a perfect crystal of bcc Mo, pulled normal to (310) at 0 K with the lateral lattice held and no shear, in its smallest cell, which allows no slip, tension positive; DFT-PBEsol; normal stress at 18% elongation: 40.9 GPa; normal stress at 21% elongation: 41.7 GPa; normal stress at 24% elongation: 42.3 GPa; normal stress at 27% elongation: 42.6 GPa; normal stress at 30% elongation: 42.6 GPa; normal stress at 30.75% elongation: 42.6 GPa
the Σ7 (321)[-111] symmetric tilt grain boundary in bcc W, pulled along its normal at 0 K with the lateral lattice held, 60-site bicrystal 5.5 Å across at its narrowest with boundaries 13 Å apart, 520 eV cutoff, strain counted from the clean bicrystal's length, tension positive; DFT-r2SCAN (remark: not fully relaxed); normal stress at 12% elongation: 19.1 GPa